Calculated properties

Task: estimate the a learned potential, on a structure that it relaxed and DFT didn't result for Pt5Lu3 (space group P-62m, no. 189) (partner: Ag(111)).
Answer: work of adhesion to Ag(111) by a learned potential, on a structure that it relaxed and DFT didn't 2.46 J/m²